Y3PtZn3Si2 (P-62m) / GGA-PBEsol / mean atomic volume: 18.6 Å³ per atom